{"compound": "bilayer of GaSe-type Ga2SSe (S-Ga-Ga-Se from the bottom) on SnS2 midway between AbC AbbA and AbC BccB stacking", "system": "sites labeled bottom to top, uppercase for anions and lowercase for cations, strained to the same lattice parameter", "method": "HSE06-D3(BJ) on r2SCAN+rVV10 geometries", "remark": "not checked against measurements; sensitive to the layer spacing, which this method didn't relax", "energy relative to AbC AbbA stacking [meV per unit cell]": 23.32}
{"compound": "bilayer of GaSe-type Ga2SSe (S-Ga-Ga-Se from the bottom) on ZrS2 with its upper layer shifted 5/12 of the cell's long diagonal from AbC CaaC stacking", "system": "sites lettered bottom to top, anions in capitals, strained to a common lattice, AbC AbbA at 1/3", "method": "r2SCAN+rVV10", "remark": "not checked against measurements", "energy relative to AbC AbbA stacking [meV per unit cell]": 10.38, "interlayer spacing between the facing atomic planes [Å]": 3.125, "electrostatic potential step (vacuum above minus below) [mV]": 264.8}
{"compound": "P-InS/SnSe2 with GaSe-type InS above SnSe2, AbC BccB stacking", "system": "sites labeled bottom to top, uppercase for anions and lowercase for cations, strained to the same lattice parameter", "method": "optB86b-vdW", "remark": "not checked against measurements; sensitive to the choice of valence shells", "energy relative to AbC AbbA stacking [meV per unit cell]": 5.93, "interlayer spacing between the facing atomic planes [Å]": 3.013}